Computed values

At the DFT-LDA level, a Ta3Al(110) slab (#63) shows a work function of 4.42 eV. At the r²SCAN level, the (100) surface of Pr2ErSi2 (P4/mbm) shows a work function of 3.30 eV. At the r2SCAN+rVV10 level, the (10-14) surface of Cu2Cd3P10 (R3m) (remark: may be polar) shows a surface energy of 0.90 J/m². According to r²SCAN, a Rb2MgSnTe4(100) slab (#121) has a surface energy of 0.20 J/m².